Calculated properties

InP [F-43m], interstitial Li at the P core of the perfect 60° dislocation, Burgers vector 1/2⟨110⟩, line along ⟨110⟩, glide plane (111), core structure: glide set, with a 5/7 ring and a single period, one defect per 16.7 Å of line; r2SCAN meta-GGA; d<sub>NN</sub>(Li) at the dislocation core, q = +1 2.53 angstrom; Löwdin charge on Li at the dislocation core in charge state +1 0.73 e; distance of the lowest-energy site from the dislocation core centre, charge state +1 1.7 angstrom; ΔV/V (Voronoi) of its most favorable site in the clean core (q = +1) -0.1 %
dissociation of adsorbed WCl<sub>6</sub> into adsorbed WCl<sub>5</sub> and Cl on W-covered, Si-terminated tetragonal WSi<sub>2</sub>(112) (18.5 W nm⁻²), A = 1.24 nm²; rev-vdW-DF2 (remark: this method puts whole depositions too far uphill; an adsorbed state may be short-lived; it may split as it lands; the layer is metastable); ΔE<sub>r</sub> (each adsorbed species calculated separately) -4.81 eV
ordered Hf<sub>0.5</sub>Zr<sub>0.5</sub>O<sub>2</sub> [Pc, monoclinic], Ta<sub>Hf</sub>-La<sub>Hf</sub>, polar orthorhombic phase, Hf and Zr in alternate (001) planes, charge -1, spin 1/2, about C1 symmetry, nucleus: O with 1 Ta at 1.97 Å, 1 Zr at 2.08 Å and 1 La at 2.40 Å, 1.97 Å from the atom with the most spin; HSE06 hybrid DFT; oxygen-17 hyperfine interaction tensor eigenvalue closest to zero -6.05 MHz; oxygen-17 hyperfine interaction tensor eigenvalue with the middle absolute value 7.41 MHz; ¹⁷O A-tensor eigenvalue of largest magnitude 9.89 MHz; core spin-polarisation contribution to A<sub>iso</sub>(¹⁷O) 1.56 MHz
H/Si(100)-(2×1) (1 ML, one H per dimer atom), surface Si atom (bonded to 4 Si, and to Cu of the adsorbate; 1.2 Å below the adsorbate-free surface's top heavy atom) beside the adsorbed product of the step Si-H* + Cu(hfac)2 → Si-Cu(hfac)* + Hhfac, adsorbed at an areal density of 0.85/nm²; r2SCAN+rVV10 (remark: the product may have lower forms); shortest Si-Si bond distance 2.37 angstrom; max. Si-Si bond distance 2.43 angstrom; distance from surface Si to the bonded Cu atom of the adsorbate 2.33 angstrom
a bilayer of WSiGeN4 (N-Ge-N-W-N-Si-N from the bottom) on WSi2N4 in AbBcBbA BcCaCcB stacking, sites lettered from the bottom, anions in capitals, strained to a common lattice; optB86b-vdW (remark: not checked against measurements); interlayer spacing d (between the facing atomic planes) 2.914 angstrom; electrostatic potential of the top vacuum region relative to the bottom one 674.5 mV; interlayer shear mode of rigid layers 15.5 cm⁻¹; ω<sub>LBM</sub> (rigid layers) 26.5 cm⁻¹
amorphous Al<sub>2</sub>O<sub>3</sub>/amorphous SiO<sub>2</sub> heterostructure, Al atom (bonded to 3 O at 1.72 to 1.97 Å and 1 Al at 2.57 Å; 2.6 Å from the defect's centre; 0.7 Å into the amorphous Al2O3 from the interface) at an O vacancy with added H (charge -1; 1.4 Å into the amorphous Al2O3 from the interface) in a stack; HSE06 ΔSCF (remark: atoms' shifts narrowly missed their lab check; one small model of the interface; includes a wider rearrangement of the stack; the frozen core made Al's shifts 12% off in test molecules); Al 2p CLS vs. mean BE inside defect-free a-Al<sub>2</sub>O<sub>3</sub> -1.09 eV
the third transition state in the aqueous cleavage of the Si-O bond of Si(OH)F2-OH by two HF, 3 further explicit waters, etchant at 1 mol/L, its parts already together, associative path; at this point: Si-O breaks; B3LYP-D4/C-PCM; Si-O bond distance (bond to the leaving group) 2.215 angstrom; absolute value of the imaginary frequency 114 cm⁻¹
(-111) facet of monoclinic HfO<sub>2</sub> hydroxylated to 2.3 terminal and 2.3 bridging OH sites per nm², band of the skeletal bend at Mo bonded to Cl and four O (mixed with the skeletal bend at Hf bonded to seven O; one mode per cell) at the reacting site after the step O-H* + MoO2Cl2 → O-MoO2Cl* + HCl, simulation cell of 1.3 nm²; rev-vdW-DF2 (remark: such values missed their lab check in r2SCAN+rVV10; the product may have lower forms; less sure, as it couples to atoms that were held); band position (harmonic approximation) 294 cm⁻¹
thermal ALD of Rh on Rh(211) from RhCp(CO)2, then O2, then H2, doses: 10 Pa for 2 s then 100 Pa for 10 s then 100 Pa for 10 s, with 5 s purges; a mean-field microkinetic model on optB88-vdW//rev-vdW-DF2 (worse than guessing on published processes) (remark: this model missed its lab check; every site acts as a step edge in the model; the precursor already loosens a ligand as it lands; the model has no sink for the precursor's carbon, so any that stays limits growth; no sign that the precursor is stable; saturation is unsure, as dense layers rebuild the surface); ALD window upper limit (scan range 50–400 °C) 400 °C
Mo3Al [Pm-3n], Cr3Si-type structure, in shear on (011) along [100], other stresses relaxed; RPBE (remark: not checked against measurements); engineering shear strain γ<sub>m</sub> corresponding to the stress maximum 31.5 %
hydroxylated α-Al<sub>2</sub>O<sub>3</sub>(0001) surface with 15.3 bridging OH groups per nm², band of the O-H stretch of OH bonded to two Al (2 modes per cell) at the reacting site after the step O-SiMe3* + ZnEt2 → O-ZnEt* + SiMe3Et (earlier: SiMe3(NMe2) binds at O-H and loses NMe2 as HNMe2), simulation cell of 1.4 nm²; r2SCAN+rVV10 (remark: the product may have lower forms); average bond length for the stretching mode 0.957 angstrom; longitudinal interatomic force constant (Cartesian IFC) of the bond 51.2 eV/Å²
4H-SiC [P63mc], Al on Si's site next to Cl on C's site, 4H polytype, charge +1, spin 1/2, on the hexagonal site of C and the hexagonal site of Si, about Cs symmetry, nucleus: C with 4 Si at 1.83 to 1.91 Å, 1.83 Å from the atom with the most spin; r2SCAN on HSE06 geometries; spin-up minus spin-down electron count in the atom's Voronoi cell 0.026 electrons